Cs3Li2InSn3 (No. 62) by r2SCAN meta-GGA => cell volume per atom 44.3 A^3/atom
Ba3Ni2O5 (No. 129) by r2SCAN+U => net spin moment 0.00 μB per atom
ZrTiVMn3 (P63mc) by r2SCAN meta-GGA => shear modulus G 65 GPa, elastic modulus (E) 149 GPa
PtHfIrO6 (No. 102) by r2SCAN meta-GGA => mass density 10.66 g/cm³, decomposition energy ΔEd (compound minus competing phases) 87 meV/atom, E_coh 5.73 eV per atom
NiZr2O5 (No. 9) by the learned potential PET-OMATPES, at its own relaxed structure and not DFT's => MLIP-relaxed volume 10.98 A^3/atom, ML-potential energy of formation for structures optimised with the same potential -2.959 eV per atom, machine-learned force field energy above the hull of competing phases at MLFF-optimised geometries 122 meV/atom
AuScTe3 (No. 63) by r2SCAN+rVV10 => cell volume per atom 30.9 A^3/atom
Be7Si2O11 (No. 33) by HSE06 hybrid DFT => calculated energy band gap 8.28 eV
GeBN2Cl (No. 4) by r2SCAN+rVV10 => formation energy per atom -0.84 eV per atom
Sc2CrMoN4 (Cc) by r2SCAN+U => calculated minimum direct energy gap 1.42 eV
Co2Si (Pnma), compare: mixture by RPBE => RPBE band gap 0.00 eV; vs lab value: band gap 0 eV (metallic, no gap)
Ga2V4S7 (No. 160) by HSE06 hybrid DFT => calculated energy band gap 1.43 eV
V2OI2 (No. 139) by r2SCAN+rVV10 => cell volume per atom 23.3 A^3/atom
AlSiCN (No. 33) by r2SCAN meta-GGA => bulk modulus K 215 GPa
ZrVTe4 (Pc) by r2SCAN+rVV10 (remark: the magnetic order is undecided) => largest atomic magnetic moment 2.54 μB, saturation magnetisation μ_0M_s 0.20 T, Fermi-level spin polarization magnitude 5 %, FM stabilisation energy against the most favourable competing order 0.0 meV per magnetic atom
RuInAs2 (No. 14) by r2SCAN+rVV10 => net spin moment 0.00 μB per atom
Bi2SbSe5 (No. 13) by r2SCAN+rVV10 => net spin moment 0.00 μB per atom
MgPdInSb3 (P3m1) by r2SCAN+rVV10 => mass density 6.31 g/cm³, decomposition energy ΔEd (compound minus competing phases) 70 meV/atom, E_coh 3.21 eV per atom, DOS(EF) 0.31 per eV per atom
VRu3Si2 (No. 164), (10-10) surface plane by r2SCAN meta-GGA => E_surf 2.11 J m⁻²
Ag12Sn19 (No. 11), spin polarisation off by r2SCAN meta-GGA => formation energy per atom 0.04 eV per atom
Al2VO4 (No. 74) by r2SCAN+U => mass density 4.17 g/cm³, decomposition energy ΔEd (compound minus competing phases) 60 meV/atom
BaBi2O6 (No. 51) by r2SCANh => cell volume per atom 15.9 A^3/atom
CaPdSn (Pnma), (210) surface by r2SCAN meta-GGA => work function Φ 3.52 eV
CoGaSb2 (No. 19) by r2SCAN+rVV10 => mass density 7.17 g/cm³, decomposition energy ΔEd (compound minus competing phases) 90 meV/atom, E_coh 3.49 eV per atom
Ag3Mn(NO3)F6 (No. 1), start: HSE06 by G₀W₀@HSE06 => Eg (G0W0/HSE06) 4.35 eV, G0W0/HSE06 lowest spin-allowed direct bandgap 4.56 eV, CBM exchange splitting (G0W0, HSE06 starting point) 0.75 eV, splitting between majority- and minority-spin valence band edges in HSE06-based G0W0 0.00 eV
Ba5CAs2 (No. 87) by r2SCAN meta-GGA => mass density 4.73 g/cm³, decomposition energy ΔEd (compound minus competing phases) 82 meV/atom, E_coh 3.73 eV per atom, DOS(EF) 0.56 per eV per atom
LiInSe2 (Pna21) by r2SCAN+rVV10 => mass density 4.48 g/cm³, decomposition energy ΔEd (compound minus competing phases) -54 meV/atom, E_coh 3.44 eV per atom; vs lab value: density 4.47 g/cm³ (orthorhombic)
RuRe2O6 (Pbcn) by r2SCAN meta-GGA (remark: the magnetic order is undecided) => largest atomic magnetic moment 0.45 μB, saturation magnetisation μ_0M_s 0.07 T, Fermi-level spin polarization magnitude 8 %, FM stabilisation energy against the most favourable competing order 1 meV per magnetic atom
PNTe (Cmce) by r2SCAN+rVV10 => formation energy per atom -0.02 eV per atom
NiPtS2 (No. 6) by r2SCAN+rVV10 => mass density 8.41 g/cm³, E_coh 4.79 eV per atom
titanium(III) oxide (No. 9) by r2SCAN+U => mass density 4.22 g/cm³; vs lab value: Ti2O3 (hexagonal, R-3c): density 4.6 g/cm³ (theoretical density)
TiTaC (P21/m) by r2SCAN meta-GGA => formation energy per atom -0.70 eV per atom
perovskite calcium hafnium sulfide by r2SCANh => formation energy per atom -2.08 eV per atom